Q: What does r2SCAN, for its lowest face give for L12 HfAl3?
A: The surface energy is 1.08 J/m² and the work function is 4.40 eV.

Task: estimate the r2SCAN+rVV10 result for F-43m GaAs(110) on R-3m KBiS2(10-14).
Answer: work of separation 0.543 J/m², shortest distance across 2.34 Å and interface dipole 1.59 eV